When AlLuO6W in P312, #149 is calculated with r2SCAN+rVV10, the enthalpy of formation is -3.10 eV/atom.